{"compound": "V3Co2Ru6Zn", "space_group": "P-3m1", "method": "r2SCAN meta-GGA", "remark": "the magnetic order is undecided", "largest local moment [μ_B]": 2.33, "saturation magnetisation μ_0M_s [T]": 0.00, "absolute value of the spin polarization at EF [%]": 0.00, "E(lowest non-FM order) − E(FM) [meV per magnetic atom]": -2}
{"compound": "Co1 Ge1 Rh1", "space_group": "Cmcm", "method": "r2SCAN meta-GGA", "largest local moment [μ_B]": 1.68, "saturation magnetisation μ_0M_s [T]": 0.00, "absolute value of the spin polarization at EF [%]": 0.00, "E(lowest non-FM order) − E(FM) [meV per magnetic atom]": -53.7}
{"compound": "Mn1 Ru3 Si4", "space_group": "R3", "method": "r2SCAN meta-GGA", "largest local moment [μ_B]": 3.48, "saturation magnetisation μ_0M_s [T]": 0.35, "absolute value of the spin polarization at EF [%]": 17, "E(lowest non-FM order) − E(FM) [meV per magnetic atom]": 4}
{"compound": "K4 Nb4 O24 Sr4 Tc3 Ti1", "space_group": "P-43m", "method": "r2SCAN meta-GGA", "remark": "the magnetic order is undecided", "largest local moment [μ_B]": 1.55, "saturation magnetisation μ_0M_s [T]": 0.07, "E(lowest non-FM order) − E(FM) [meV per magnetic atom]": -101.4}
{"compound": "Mn2 S3 V1", "space_group": "Pbcm", "method": "r²SCAN+rVV10", "largest local moment [μ_B]": 4.20, "saturation magnetisation μ_0M_s [T]": 0.00, "E(lowest non-FM order) − E(FM) [meV per magnetic atom]": -267}
{"compound": "K3 Nb2 O9 Os1", "space_group": "P6_3/mmc", "method": "r2SCAN meta-GGA", "largest local moment [μ_B]": 1.03, "saturation magnetisation μ_0M_s [T]": 0.00, "E(lowest non-FM order) − E(FM) [meV per magnetic atom]": -197}
{"compound": "VAsO4F", "space_group": "P212121", "method": "r²SCAN+U+rVV10", "largest local moment [μ_B]": 0.73, "saturation magnetisation μ_0M_s [T]": 0.12, "E(lowest non-FM order) − E(FM) [meV per magnetic atom]": 1}
{"compound": "Fe6 V1 W1", "space_group": "P-6m2", "method": "r2SCAN meta-GGA", "largest local moment [μ_B]": 2.49, "saturation magnetisation μ_0M_s [T]": 1.28, "absolute value of the spin polarization at EF [%]": 53}
{"compound": "Ga1 Ni5 Ti6", "space_group": "P-1", "method": "r2SCAN meta-GGA", "remark": "the magnetic order is undecided", "largest local moment [μ_B]": 0.66, "saturation magnetisation μ_0M_s [T]": 0.18, "absolute value of the spin polarization at EF [%]": 19, "E(lowest non-FM order) − E(FM) [meV per magnetic atom]": 1}
{"compound": "Fe2 Ga1 Ta1", "space_group": "Fm-3m", "method": "r2SCAN meta-GGA", "largest local moment [μ_B]": 1.99, "saturation magnetisation μ_0M_s [T]": 0.00, "absolute value of the spin polarization at EF [%]": 0.00, "E(lowest non-FM order) − E(FM) [meV per magnetic atom]": -14}
{"compound": "C2 Mn7 Ti10", "space_group": "I4/mmm", "method": "r2SCAN meta-GGA", "remark": "the magnetic order is undecided", "largest local moment [μ_B]": 2.82, "saturation magnetisation μ_0M_s [T]": 0.00, "absolute value of the spin polarization at EF [%]": 0.00, "E(lowest non-FM order) − E(FM) [meV per magnetic atom]": 0.0}
{"compound": "Co2 Cr1 Ge1", "space_group": "P6_3/mmc", "method": "r2SCAN meta-GGA", "largest local moment [μ_B]": 2.82, "saturation magnetisation μ_0M_s [T]": 0.00, "absolute value of the spin polarization at EF [%]": 0.00, "E(lowest non-FM order) − E(FM) [meV per magnetic atom]": -63}
{"compound": "iron(III) selenide (Fe2Se3)", "space_group": "P-3m1", "method": "r2SCAN meta-GGA", "largest local moment [μ_B]": 3.53, "saturation magnetisation μ_0M_s [T]": 0.26, "absolute value of the spin polarization at EF [%]": 63}
{"compound": "CrC3O6", "space_group": "P-1", "method": "r²SCAN+U+rVV10", "remark": "the magnetic order is undecided", "largest local moment [μ_B]": 2.37, "saturation magnetisation μ_0M_s [T]": 0.00, "absolute value of the spin polarization at EF [%]": 0.00, "E(lowest non-FM order) − E(FM) [meV per magnetic atom]": -2}
{"compound": "C4 Cr3 Li2 O18 Sc3", "space_group": "P-1", "method": "r2SCAN meta-GGA", "remark": "the magnetic order is undecided", "largest local moment [μ_B]": 2.32, "saturation magnetisation μ_0M_s [T]": 0.00, "E(lowest non-FM order) − E(FM) [meV per magnetic atom]": -140}
{"compound": "Al1 Fe7", "space_group": "C2/m", "method": "r2SCAN meta-GGA", "largest local moment [μ_B]": 2.70, "saturation magnetisation μ_0M_s [T]": 2.15, "absolute value of the spin polarization at EF [%]": 23, "E(lowest non-FM order) − E(FM) [meV per magnetic atom]": 138}
{"compound": "Ti4Cr2AlSn", "space_group": "I-42d", "method": "r2SCAN meta-GGA", "largest local moment [μ_B]": 3.24, "saturation magnetisation μ_0M_s [T]": 0.08, "absolute value of the spin polarization at EF [%]": 78}
{"compound": "Ag3 F12 Fe3 Ga2 O3", "space_group": "R32", "method": "r2SCAN meta-GGA", "largest local moment [μ_B]": 3.72, "saturation magnetisation μ_0M_s [T]": 0.00, "E(lowest non-FM order) − E(FM) [meV per magnetic atom]": -279.5}
{"compound": "C1 Co4 Fe4", "space_group": "I4/mmm", "method": "r2SCAN meta-GGA", "largest local moment [μ_B]": 3.24, "saturation magnetisation μ_0M_s [T]": 2.20, "absolute value of the spin polarization at EF [%]": 55, "E(lowest non-FM order) − E(FM) [meV per magnetic atom]": 209}
{"compound": "Co1 Fe10 Mg4 O20", "space_group": "C2/c", "method": "r²SCAN+U", "largest local moment [μ_B]": 3.96, "saturation magnetisation μ_0M_s [T]": 0.22, "E(lowest non-FM order) − E(FM) [meV per magnetic atom]": -190}
{"compound": "As3 Cr3 Sc1", "space_group": "R3m", "method": "r²SCAN+rVV10", "largest local moment [μ_B]": 3.23, "saturation magnetisation μ_0M_s [T]": 0.29, "absolute value of the spin polarization at EF [%]": 11, "E(lowest non-FM order) − E(FM) [meV per magnetic atom]": -164}
{"compound": "cobalt monocarbide (CoC)", "space_group": "Fm-3m", "method": "r²SCAN+rVV10", "largest local moment [μ_B]": 0.35, "saturation magnetisation μ_0M_s [T]": 0.33, "absolute value of the spin polarization at EF [%]": 31, "E(lowest non-FM order) − E(FM) [meV per magnetic atom]": 6.4}
{"compound": "Fe1 Mn1 O6 Sc2", "space_group": "R3m", "method": "r²SCAN+U", "largest local moment [μ_B]": 3.83, "saturation magnetisation μ_0M_s [T]": 0.00, "E(lowest non-FM order) − E(FM) [meV per magnetic atom]": -115}
{"compound": "Br6 Cs2 Os1", "space_group": "I4/mmm", "method": "r²SCAN+rVV10", "largest local moment [μ_B]": 1.27, "saturation magnetisation μ_0M_s [T]": 0.00, "E(lowest non-FM order) − E(FM) [meV per magnetic atom]": -14}
{"compound": "ZnFeIn2Ga2O7N", "space_group": "P3m1", "method": "r²SCAN+U", "largest local moment [μ_B]": 3.69, "saturation magnetisation μ_0M_s [T]": 0.00, "E(lowest non-FM order) − E(FM) [meV per magnetic atom]": -357}
{"compound": "Mo5O12", "space_group": "Pbcn", "method": "HSE06 hybrid DFT", "largest local moment [μ_B]": 1.50, "saturation magnetisation μ_0M_s [T]": 0.00}
{"compound": "Cd1 Co1 Li3 Mn1 Rb3 Se6", "space_group": "C2/m", "method": "r²SCAN+rVV10", "largest local moment [μ_B]": 4.17, "saturation magnetisation μ_0M_s [T]": 0.00, "E(lowest non-FM order) − E(FM) [meV per magnetic atom]": -116}
{"compound": "Be3 Fe1", "space_group": "Pmmn", "method": "r2SCAN meta-GGA", "largest local moment [μ_B]": 1.14, "saturation magnetisation μ_0M_s [T]": 0.00, "absolute value of the spin polarization at EF [%]": 0.00, "E(lowest non-FM order) − E(FM) [meV per magnetic atom]": -77}
{"compound": "dicobalt arsenide (Co2As)", "space_group": "Pnma", "method": "r2SCAN meta-GGA", "largest local moment [μ_B]": 1.47, "saturation magnetisation μ_0M_s [T]": 0.00, "absolute value of the spin polarization at EF [%]": 0.00, "E(lowest non-FM order) − E(FM) [meV per magnetic atom]": -33}
{"compound": "MnRhAl2", "space_group": "P4/mmm", "method": "r2SCAN meta-GGA", "largest local moment [μ_B]": 2.89, "saturation magnetisation μ_0M_s [T]": 0.56, "absolute value of the spin polarization at EF [%]": 14, "E(lowest non-FM order) − E(FM) [meV per magnetic atom]": 25.1}
{"compound": "K1 O3 Ru1", "space_group": "R-3", "method": "HSE06 hybrid DFT", "largest local moment [μ_B]": 1.54, "saturation magnetisation μ_0M_s [T]": 0.00, "E(lowest non-FM order) − E(FM) [meV per magnetic atom]": -204}
{"compound": "Fe1 Pt6 Tm1", "space_group": "P4/mmm", "method": "r2SCAN meta-GGA", "remark": "4f moments left out", "largest local moment [μ_B]": 3.65, "saturation magnetisation μ_0M_s [T]": 0.48, "absolute value of the spin polarization at EF [%]": 4, "E(lowest non-FM order) − E(FM) [meV per magnetic atom]": 22}